DFT results

Pca2_1 HfO2 (111) slab in vacuum (5 cation layers), c-axis polarization, 1 HF added to each side of the slab, in-plane cell area 45 Å²
functional: one-shot HSE06 on r²SCAN+rVV10 orbitals and geometries
remark: not checked against measurements; sensitive to the arrangement of H; the k-mesh can miss a band edge
bulk-referenced electron affinity (positive polarization face): 1.17 eV
bulk-referenced electron affinity (negative polarization face): 3.36 eV